Computed values

compound & space group & case & method & density of states within about 0.2 eV of the Fermi level [states/eV per atom] & energy relative to the unstrained cell [meV/atom] & uniaxial stress, positive in tension [GPa] \\
\hline
In$_{2}$SnPb & I$\bar{4}$m2 & uniaxial strain ∥ [010]: -1% & r2SCAN+rVV10 & 0.514 & 0.222 & -0.257 \\